DFT results

DD-RSH-CAM gives S on O's site in cubic La2O3 (space group Ia-3) a FWHM at 300 K of the luminescence from hole capture by a centre of charge -1 of 0.58 eV.